Relaxed structures from a DFT study of the aqueous equilibrium [Ba(H2O)9]²⁺ + C10H12N2O8⁴⁻ ⇌ [Ba(C10H12N2O8)(H2O)2]²⁻ + 7 H2O; ligand, in any protonation state: ethylenediaminetetraacetate

They can include metastable forms and fragments. Learned potentials proposed many of the starting structures.

A dissolved species (1 Ba, 10 C, 18 H, 2 N and 11 O atoms, charge -2, singlet), relaxed in B3LYP-D4 in a continuum of water:
42
pbc="F F F"
Ba -1.046 0.191 -0.976
O 0.583 2.297 -0.568
C 1.849 2.27 -0.553
O 2.583 3.246 -0.253
C 2.555 0.983 -1.012
N 1.866 -0.282 -0.736
C 2.214 -1.29 -1.739
C 1.598 -1.061 -3.128
O 0.558 -0.337 -3.206
O 2.137 -1.649 -4.095
C 2.153 -0.782 0.619
C 1.499 0.01 1.744
N 0.027 -0.05 1.786
C -0.457 -1.334 2.305
C -0.501 -2.507 1.312
O -0.754 -2.253 0.097
O -0.347 -3.66 1.787
C -0.497 1.053 2.594
C -1.993 1.345 2.407
O -2.6 1.886 3.358
O -2.511 1.075 1.276
H 3.583 0.973 -0.603
H 2.653 1.103 -2.102
H 3.31 -1.405 -1.853
H 1.829 -2.266 -1.403
H 1.843 -1.833 0.667
H 3.247 -0.774 0.806
H 1.793 1.065 1.672
H 1.922 -0.361 2.7
H 0.118 -1.642 3.199
H -1.503 -1.211 2.629
H 0.019 1.98 2.298
H -0.298 0.907 3.674
O -2.079 -0.77 -3.567
O -3.821 -0.761 -0.261
O -2.84 2.528 -1.037
H -3.713 2.526 -1.457
H -2.566 -0.238 -4.214
H -3.67 -0.132 0.475
H -1.133 -0.694 -3.822
H -3.004 2.281 -0.103
H -4.607 -0.428 -0.718

A dissolved species (1 Ba, 10 C, 16 H, 2 N and 10 O atoms, charge -2, singlet), relaxed in B3LYP-D4 in a continuum of water:
39
pbc="F F F"
Ba -1.264 0.46 -0.922
O 0.566 2.379 -0.469
C 1.822 2.239 -0.564
O 2.667 3.108 -0.231
C 2.362 0.953 -1.212
N 1.586 -0.272 -0.991
C 1.752 -1.198 -2.113
C 1.033 -0.774 -3.405
O -0.008 -0.059 -3.302
O 1.499 -1.214 -4.486
C 1.94 -0.928 0.28
C 1.437 -0.214 1.529
N -0.028 -0.195 1.685
C -0.55 -1.501 2.103
C -0.801 -2.53 0.988
O -1.191 -2.105 -0.141
O -0.67 -3.743 1.289
C -0.429 0.846 2.632
C -1.912 1.246 2.572
O -2.383 1.831 3.577
O -2.553 1.015 1.5
H 3.417 0.814 -0.91
H 2.371 1.176 -2.291
H 2.819 -1.386 -2.343
H 1.313 -2.169 -1.834
H 1.553 -1.955 0.253
H 3.043 -1.017 0.371
H 1.795 0.824 1.534
H 1.91 -0.705 2.404
H 0.097 -1.959 2.875
H -1.539 -1.355 2.566
H 0.13 1.766 2.399
H -0.178 0.58 3.677
O -3.475 -0.315 -2.553
O -3.121 2.714 -0.542
H -4.022 2.759 -0.894
H -3.398 -1.061 -3.168
H -3.208 2.314 0.351
H -4.382 -0.37 -2.213

A dissolved species (1 Ba, 10 C, 14 H, 2 N and 9 O atoms, charge -2, singlet), relaxed in B3LYP-D4 in a continuum of water:
36
pbc="F F F"
Ba -0.885 1.691 -0.524
O -0.57 2.435 2.144
C 0.264 1.857 2.909
O 0.709 2.339 3.978
C 0.826 0.496 2.472
N 0.001 -0.233 1.505
C -1.199 -0.774 2.155
C -2.436 -0.966 1.263
O -2.63 -0.133 0.326
O -3.219 -1.9 1.562
C 0.792 -1.29 0.848
C 0.189 -1.83 -0.442
N 0.126 -0.858 -1.547
C -0.816 -1.304 -2.577
C -1.278 -0.201 -3.544
O -1.291 0.995 -3.121
O -1.667 -0.565 -4.681
C 1.448 -0.603 -2.132
C 2.317 0.454 -1.431
O 1.732 1.431 -0.871
O 3.561 0.318 -1.516
H 1.799 0.716 2.005
H 1.037 -0.107 3.376
H -0.975 -1.726 2.67
H -1.53 -0.065 2.931
H 1.797 -0.892 0.654
H 0.929 -2.148 1.537
H -0.828 -2.199 -0.254
H 0.786 -2.715 -0.744
H -0.417 -2.152 -3.166
H -1.731 -1.666 -2.081
H 2.028 -1.54 -2.227
H 1.314 -0.212 -3.153
O -0.369 4.438 0.313
H -0.299 4.037 1.206
H 0.484 4.872 0.159

A dissolved species (1 Ba, 10 C, 12 H, 2 N and 8 O atoms, charge -2, singlet), relaxed in B3LYP-D4 in a continuum of water:
33
pbc="F F F"
Ba 0.933 -2.029 0.42
O 1.422 -2.132 -2.25
C 1.206 -1.152 -3.026
O 1.687 -1.026 -4.178
C 0.335 0.005 -2.507
N -0.561 -0.358 -1.408
C -1.68 -1.166 -1.898
C -2.404 -1.969 -0.806
O -1.724 -2.338 0.201
O -3.609 -2.255 -1.004
C -1.065 0.825 -0.687
C -0.036 1.494 0.215
N 0.412 0.661 1.347
C -0.599 0.575 2.401
C -0.372 -0.569 3.404
O 0.305 -1.571 3.022
O -0.913 -0.453 4.53
C 1.675 1.174 1.882
C 2.899 0.878 1.001
O 2.872 -0.174 0.291
O 3.871 1.667 1.08
H 1.041 0.775 -2.161
H -0.22 0.445 -3.358
H -2.416 -0.549 -2.447
H -1.299 -1.914 -2.612
H -1.932 0.511 -0.089
H -1.443 1.581 -1.403
H 0.851 1.765 -0.376
H -0.463 2.448 0.583
H -1.582 0.378 1.946
H -0.692 1.528 2.958
H 1.621 2.261 2.079
H 1.881 0.687 2.849

A dissolved species with 12 outer waters (1 Ba, 10 C, 42 H, 2 N and 23 O atoms, charge -2, singlet), relaxed in B3LYP-D4 in a continuum of water:
78
pbc="F F F"
Ba -0.06 0.623 -0.453
O 1.6 2.634 0.228
C 2.867 2.608 0.183
O 3.619 3.542 0.56
C 3.539 1.382 -0.448
N 2.853 0.1 -0.264
C 3.19 -0.822 -1.348
C 2.517 -0.513 -2.691
O 1.463 0.192 -2.692
O 3.023 -1.028 -3.72
C 3.154 -0.504 1.047
C 2.444 0.141 2.231
N 0.979 -0.019 2.236
C 0.578 -1.391 2.57
C 0.511 -2.394 1.414
O 0.292 -1.962 0.244
O 0.607 -3.614 1.706
C 0.361 0.934 3.161
C -1.149 1.108 2.958
O -1.84 1.425 3.957
O -1.608 0.968 1.783
H 4.587 1.33 -0.099
H 3.574 1.614 -1.524
H 4.282 -0.898 -1.51
H 2.842 -1.831 -1.076
H 2.898 -1.571 0.997
H 4.243 -0.458 1.249
H 2.668 1.215 2.267
H 2.878 -0.295 3.154
H 1.217 -1.808 3.369
H -0.449 -1.379 2.969
H 0.803 1.929 2.99
H 0.551 0.674 4.22
O -2.589 -0.55 -1.379
O -3.828 -0.315 1.069
O -1.819 2.627 -1.657
H -2.164 2.16 -2.459
H -3.243 -0.391 -0.664
H -3.092 0.239 1.443
H -2.871 -0.046 -2.171
H -2.596 2.752 -1.09
H -4.649 0.038 1.442
O -4.426 2.136 3.45
H -4.443 2.468 2.54
H -3.483 1.866 3.596
O 5.241 -2.598 -3.662
H 5.263 -2.997 -4.544
H 4.432 -2.024 -3.665
O -3.121 -3.009 1.237
H -2.633 -3.148 0.399
H -3.39 -2.062 1.211
O -1.643 -3.095 -1.277
H -0.84 -2.843 -0.757
H -2.085 -2.222 -1.415
O -0.698 -3.113 -3.872
H -1.041 -3.184 -2.946
H -1.328 -3.615 -4.411
O -0.492 -0.408 -4.498
H -0.614 -1.368 -4.309
H 0.269 -0.147 -3.921
O 2.48 5.885 1.458
H 1.53 5.673 1.337
H 2.919 5.056 1.145
O 0.949 -4.517 4.247
H 0.823 -4.173 3.325
H 0.81 -5.473 4.175
O -2.624 0.985 -3.676
H -1.846 0.478 -4.05
H -3.217 1.174 -4.417
O -5.356 -4.604 1.272
H -4.562 -4.015 1.23
H -5.87 -4.379 0.483
O -0.039 4.696 0.925
H -0.338 4.974 0.032
H 0.574 3.943 0.732
O -0.751 5.159 -1.769
H -1.461 5.787 -1.966
H -1.17 4.268 -1.838

A dissolved species with 12 outer waters (1 Ba, 10 C, 40 H, 2 N and 22 O atoms, charge -2, singlet), relaxed in B3LYP-D4 in a continuum of water:
75
pbc="F F F"
Ba -0.611 0.571 -1.151
O 1.27 2.474 -0.931
C 2.477 2.211 -0.676
O 3.269 3.015 -0.106
C 3.015 0.843 -1.116
N 2.194 -0.29 -0.669
C 2.452 -1.471 -1.495
C 1.784 -1.483 -2.875
O 0.847 -0.661 -3.119
O 2.175 -2.364 -3.68
C 2.399 -0.58 0.765
C 1.54 0.239 1.724
N 0.095 -0.033 1.613
C -0.232 -1.419 1.969
C -0.28 -2.41 0.802
O -0.706 -1.998 -0.313
O 0.056 -3.605 1.037
C -0.683 0.918 2.406
C -2.172 0.964 2.041
O -2.96 1.448 2.902
O -2.522 0.579 0.893
H 4.062 0.727 -0.785
H 3.014 0.867 -2.217
H 3.534 -1.655 -1.635
H 2.053 -2.358 -0.981
H 2.209 -1.648 0.931
H 3.459 -0.419 1.042
H 1.694 1.315 1.567
H 1.895 0.018 2.751
H 0.447 -1.804 2.749
H -1.247 -1.456 2.396
H -0.298 1.936 2.221
H -0.586 0.739 3.493
O -2.821 0.038 -2.898
O -2.311 2.916 -0.905
H -2.785 2.99 -1.769
H -2.508 -0.653 -3.522
H -2.951 2.515 -0.294
H -3.466 -0.369 -2.273
O 2.759 -4.838 -2.516
H 1.922 -4.984 -2.015
H 2.63 -3.959 -2.937
O -0.961 4.633 0.905
H -1.505 4.481 1.712
H -1.378 4.078 0.214
O -3.412 2.672 -3.406
H -3.292 1.694 -3.352
H -4.367 2.807 -3.505
O -2.458 1.255 5.599
H -2.58 1.328 4.621
H -1.498 1.284 5.723
O -1.285 -1.703 -4.418
H -1.2 -1.837 -5.373
H -0.422 -1.318 -4.111
O -4.356 -0.697 -0.711
H -5.238 -0.298 -0.698
H -3.842 -0.207 -0.028
O -2.434 4.163 3.223
H -2.661 3.207 3.168
H -3.288 4.621 3.214
O 0.341 -5.219 -1.177
H -0.314 -4.794 -1.772
H 0.274 -4.665 -0.359
O 1.723 4.52 1.696
H 0.8 4.495 1.358
H 2.255 4.034 1.028
O 5.251 2.068 1.517
H 4.543 2.379 0.899
H 5.103 1.113 1.584
O -1.62 -3.585 -2.346
H -1.506 -3.031 -3.147
H -1.312 -3.009 -1.604
O 2.253 -4.101 2.599
H 1.443 -3.896 2.071
H 2.832 -3.339 2.45
